r²SCAN predicts that the (111) surface plane of cubic RhSn2 in Fm-3m, cubic (10.9 Å thick layer) has a work function of 4.52 eV. r2SCAN+rVV10 gives S substituting for Br in Cs2PdI2Br4 in I4/mmm (1 in 16) a substitution energy of 2.02 eV. r2SCAN+rVV10 predicts that a two-dimensional structure of orthorhombic ScGeSe3 in Cmc2_1, orthorhombic (thickness 1 layer) (remark: doubtful) has a work function of 5.76 eV. mTASK gives the neutral Cs vacancy (6-fold site) in glaserite-type Cs3NaMo2O8 (28-atom simulation cell) a net spin moment of the cell of 1.001 μB and a largest spin moment on one atom of 0.263 μB. WC predicts that rhombohedral Cs2RbAg3As2 in R-3m, rhombohedral has a volume of 31.0 Å³/atom. MGGAC predicts that the (110) surface plane of monoclinic Zr3Cu4Al2 in C2/m, monoclinic (7.6 Å thick layer) has a calculated band gap of 0.00 eV. WC predicts that the (001) surface plane of tetragonal Fe2Al3 in I4/mmm, tetragonal (14.2 Å thick layer) has a density of states within about 0.2 eV of the Fermi level of 0.826 states/eV per atom and a largest spin moment on one atom of 0.016 μB. HSE06 predicts that rhombohedral ordered Cd0.5Zn0.5O in R3m, rhombohedral has a calculated widest gap near the Fermi level of 1.245 eV and a calculated gap between filled and empty levels of 1.245 eV.